{"formula": "Ge2Si13C", "sg": "Cm, monoclinic", "case": "Sn atom occupying a Si lattice site (Sn_Si) (site 13 of 13), 1/39 substitution", "xc": "DFT-r2SCAN", "cell parameter a [Å]": 16.51, "unit-cell parameter b [Å]": 3.789, "length of lattice vector c [Å]": 12.57, "mean dopant-site bond length (CN = 4) [Å]": 2.548, "relative change in volume per atom [%]": 1.209}
{"formula": "Li2CdGeO4", "sg": "Pmn2_1, orthorhombic", "case": "Hg atom occupying a Cd lattice site (Hg_Cd), 1/4 substitution", "xc": "DFT-r2SCAN", "cell parameter a [Å]": 6.692, "unit-cell parameter b [Å]": 5.426, "length of lattice vector c [Å]": 5.153, "mean dopant-site bond length (CN = 4) [Å]": 2.276, "relative change in volume per atom [%]": 0.493}
{"formula": "Si2GeSn", "sg": "I2_12_12_1, orthorhombic", "case": "P atom occupying a Si lattice site (P_Si) (next to 2 Ge and 2 Si), 1/16 substitution", "xc": "DFT-r2SCAN", "cell parameter a [Å]": 5.789, "unit-cell parameter b [Å]": 5.786, "length of lattice vector c [Å]": 11.49, "mean dopant-site bond length (CN = 4) [Å]": 2.407, "relative change in volume per atom [%]": -0.033}
{"formula": "Ta16V2N9", "sg": "Cm", "case": "far pair", "xc": "DFT-r2SCAN", "cell parameter a [Å]": 11.04, "unit-cell parameter b [Å]": 9.121, "length of lattice vector c [Å]": 7.220, "closest separation of the V atom pair [Å]": 4.905}
{"formula": "ZrTeS4", "sg": "Pmn2_1, orthorhombic", "case": "P atom occupying a S lattice site (P_S) (site 1 of 4), 1/16 substitution", "xc": "rev-vdW-DF2", "cell parameter a [Å]": 3.721, "unit-cell parameter b [Å]": 6.591, "length of lattice vector c [Å]": 11.58, "mean dopant-site bond length (CN = 3) [Å]": 2.660, "relative change in volume per atom [%]": -0.552}
{"formula": "CuGa5O8", "sg": "F-43m, cubic", "xc": "DFT-r2SCAN", "cell parameter a [Å]": 8.328}
{"formula": "HfSn3S2Se6", "sg": "Pm, monoclinic", "case": "Te atom occupying a S lattice site (Te_S) (next to 3 Sn), 1/8 substitution", "xc": "r2SCAN+D3(BJ)", "cell parameter a [Å]": 6.576, "unit-cell parameter b [Å]": 3.781, "length of lattice vector c [Å]": 12.44, "mean dopant-site bond length (CN = 3) [Å]": 2.894, "relative change in volume per atom [%]": 1.298}
{"formula": "SrSnO3", "sg": "Imma, orthorhombic", "case": "S atom occupying an O lattice site (S_O) (3-fold site), S doping level: 2.78%", "xc": "DFT-HSE06", "cell parameter a [Å]": 5.713, "unit-cell parameter b [Å]": 8.196, "length of lattice vector c [Å]": 5.758, "mean dopant-site bond length (CN = 2) [Å]": 2.358, "relative change in volume per atom [%]": 2.147}
{"formula": "BaThP2O8", "sg": "C2/c, monoclinic", "case": "Ge atom occupying a P lattice site (Ge_P), 1/8 substitution", "xc": "DFT-HSE06", "cell parameter a [Å]": 12.84, "unit-cell parameter b [Å]": 5.504, "length of lattice vector c [Å]": 9.616, "mean dopant-site bond length (CN = 4) [Å]": 1.751, "relative change in volume per atom [%]": 1.387}
{"formula": "Ti2VC3", "sg": "I4/mmm, tetragonal", "case": "N atom occupying a C lattice site (N_C) (next to 5 Ti and 1 V), N doping level: 16.7%", "xc": "DFT-r2SCAN", "cell parameter a [Å]": 3.002, "length of lattice vector c [Å]": 12.78, "mean dopant-site bond length (CN = 6) [Å]": 2.136, "relative change in volume per atom [%]": -1.022}
{"formula": "KRhSe2", "sg": "R-3m, rhombohedral", "xc": "DFT-r2SCAN", "cell parameter a [Å]": 3.854, "length of lattice vector c [Å]": 21.34}
{"formula": "Na2FeBr4", "sg": "Cmmm, orthorhombic", "xc": "DFT-HSE06", "cell parameter a [Å]": 8.657}